Simulation summary

Crystal, Symmetry, System, Theory, Calculated band gap Eg [eV]
VNiSbO6, Cc, keeping the NiVBiO6 lattice, RPBE, 0.4
ZrHfS2Se2, P3m1, (0001)-plane biaxial strain: +1.2%, r2SCANh, 1.3